First-principles data

Q: What does DFT-HSE06 give for CB electrons in zircon-type holmium phosphate?
A: The Seebeck coefficient at 600 K (doping 1e+18 per cm³) is -750 μV/K, the Seebeck coefficient at 600 K (doping 1e+19 per cm³) is -552 μV/K, the Seebeck coefficient at 600 K (doping 1e+20 per cm³) is -356 μV/K and the Seebeck coefficient at 600 K (doping 1e+21 per cm³) is -171 μV/K.

Task: estimate the r²SCAN + SOC result for hole transport in Er$_{2}$O$_{2}$CN$_{2}$ (P$\bar{3}$m1).
Answer: Seebeck coefficient at 600 K (doping 1e+18 per cm³) 794 μV/K, Seebeck coefficient at 600 K (doping 1e+19 per cm³) 596 μV/K, Seebeck coefficient at 600 K (doping 1e+20 per cm³) 398 μV/K and Seebeck coefficient at 600 K (doping 1e+21 per cm³) 203 μV/K

Task: estimate the HSE06 + SOC result for hole transport in strontium yttrium tantalate (I4/m).
Answer: Seebeck coefficient at 600 K (doping 1e+18 per cm³) 873 μV/K, Seebeck coefficient at 600 K (doping 1e+19 per cm³) 675 μV/K, Seebeck coefficient at 600 K (doping 1e+20 per cm³) 477 μV/K and Seebeck coefficient at 600 K (doping 1e+21 per cm³) 278 μV/K

Q: What does r²SCAN + SOC give for hole transport in Y$_{2}$CaF$_{8}$ (Fmm2) (remark: The holes are so heavy that they may hop rather than move in bands, which the calculation assumes)?
A: The Seebeck coefficient at 600 K (doping 1e+18 per cm³) is 856 μV/K, the Seebeck coefficient at 600 K (doping 1e+19 per cm³) is 658 μV/K, the Seebeck coefficient at 600 K (doping 1e+20 per cm³) is 459 μV/K and the Seebeck coefficient at 600 K (doping 1e+21 per cm³) is 261 μV/K.

Task: estimate the r²SCAN + SOC result for CB electrons in platinum(II) sulfide (P4$_{2}$/m) (remark: The undoped crystal's own electrons and holes change the coefficient by 10 μV/K or more up to 10¹⁹ per cm³ at 600 K and up to 10²⁰ at 900 K, and the second set's often at heavier doping and lower temperature too. Those values hang on the gap, and on giving electrons and holes the same relaxation time. r2SCAN usually makes a gap too narrow. HSE06 gives these bands a gap of 1.19 eV).
Answer: Seebeck coefficient at 600 K (doping 1e+18 per cm³) -149 μV/K, Seebeck coefficient at 600 K (doping 1e+19 per cm³) -305 μV/K, Seebeck coefficient at 600 K (doping 1e+20 per cm³) -171 μV/K and Seebeck coefficient at 600 K (doping 1e+21 per cm³) -79 μV/K

Task: estimate the HSE06 + SOC result for CB electrons in Cr$_{2}$ScAgO$_{8}$ (I$\bar{4}$m2).
Answer: Seebeck coefficient at 600 K (doping 1e+18 per cm³) -620 μV/K, Seebeck coefficient at 600 K (doping 1e+19 per cm³) -422 μV/K, Seebeck coefficient at 600 K (doping 1e+20 per cm³) -231 μV/K and Seebeck coefficient at 600 K (doping 1e+21 per cm³) -88 μV/K

Task: estimate the HSE06 + SOC result for CB electrons in CdAg$_{2}$GeS$_{4}$ (I$\bar{4}$2m).
Answer: Seebeck coefficient at 600 K (doping 1e+18 per cm³) -371 μV/K, Seebeck coefficient at 600 K (doping 1e+19 per cm³) -185 μV/K and Seebeck coefficient at 600 K (doping 1e+20 per cm³) -60 μV/K

Task: estimate the DFT-HSE06 result for CB electrons in CuHoGe (P6$_{3}$/mmc).
Answer: Seebeck coefficient at 600 K (doping 1e+18 per cm³) -23 μV/K, Seebeck coefficient at 600 K (doping 1e+19 per cm³) -23 μV/K, Seebeck coefficient at 600 K (doping 1e+20 per cm³) -23 μV/K and Seebeck coefficient at 600 K (doping 1e+21 per cm³) -25 μV/K

Q: What does HSE06 + SOC give for holes in CuPt-ordered In2AsP (R3m)?
A: The Seebeck coefficient at 600 K (doping 1e+18 per cm³) is 540 μV/K, the Seebeck coefficient at 600 K (doping 1e+19 per cm³) is 348 μV/K, the Seebeck coefficient at 600 K (doping 1e+20 per cm³) is 184 μV/K and the Seebeck coefficient at 600 K (doping 1e+21 per cm³) is 76 μV/K.

Q: What does HSE06 + SOC give for hole transport in ordered Mg$_{0.2}$Hg$_{0.8}$Se (I$\bar{4}$m2)?
A: The Seebeck coefficient at 600 K (doping 1e+18 per cm³) is 31 μV/K, the Seebeck coefficient at 600 K (doping 1e+19 per cm³) is 372 μV/K, the Seebeck coefficient at 600 K (doping 1e+20 per cm³) is 203 μV/K and the Seebeck coefficient at 600 K (doping 1e+21 per cm³) is 74 μV/K.

Q: What does HSE06 + SOC give for holes in Sr4PtTi3O12 (P4/m)?
A: The Seebeck coefficient at 600 K (doping 1e+18 per cm³) is 716 μV/K, the Seebeck coefficient at 600 K (doping 1e+19 per cm³) is 518 μV/K, the Seebeck coefficient at 600 K (doping 1e+20 per cm³) is 319 μV/K and the Seebeck coefficient at 600 K (doping 1e+21 per cm³) is 121 μV/K.

Task: estimate the HSE06 + SOC result for holes in LiAlB14 (Imma).
Answer: Seebeck coefficient at 600 K (doping 1e+18 per cm³) 647 μV/K, Seebeck coefficient at 600 K (doping 1e+19 per cm³) 451 μV/K, Seebeck coefficient at 600 K (doping 1e+20 per cm³) 268 μV/K and Seebeck coefficient at 600 K (doping 1e+21 per cm³) 116 μV/K

Q: What does HSE06 + SOC give for n-type conduction in SbSiTe₃ (R-3)?
A: The Seebeck coefficient at 600 K (doping 1e+18 per cm³) is -396 μV/K, the Seebeck coefficient at 600 K (doping 1e+19 per cm³) is -222 μV/K, the Seebeck coefficient at 600 K (doping 1e+20 per cm³) is -139 μV/K and the Seebeck coefficient at 600 K (doping 1e+21 per cm³) is -68 μV/K.

Q: What does HSE06 + SOC give for hole transport in AlMg$_{14}$CuO$_{16}$ (P4/mmm)?
A: The Seebeck coefficient at 600 K (doping 1e+18 per cm³) is 716 μV/K, the Seebeck coefficient at 600 K (doping 1e+19 per cm³) is 518 μV/K, the Seebeck coefficient at 600 K (doping 1e+20 per cm³) is 318 μV/K and the Seebeck coefficient at 600 K (doping 1e+21 per cm³) is 106 μV/K.

Task: estimate the HSE06 + SOC result for hole transport in BaSiTe$_{3}$ (P$\bar{1}$).
Answer: Seebeck coefficient at 600 K (doping 1e+18 per cm³) 604 μV/K, Seebeck coefficient at 600 K (doping 1e+19 per cm³) 408 μV/K, Seebeck coefficient at 600 K (doping 1e+20 per cm³) 225 μV/K and Seebeck coefficient at 600 K (doping 1e+21 per cm³) 76 μV/K

Task: estimate the HSE06 + SOC result for hole transport in BiLaBa$_{2}$O$_{6}$ (C2/m).
Answer: Seebeck coefficient at 600 K (doping 1e+18 per cm³) 765 μV/K, Seebeck coefficient at 600 K (doping 1e+19 per cm³) 567 μV/K, Seebeck coefficient at 600 K (doping 1e+20 per cm³) 370 μV/K and Seebeck coefficient at 600 K (doping 1e+21 per cm³) 181 μV/K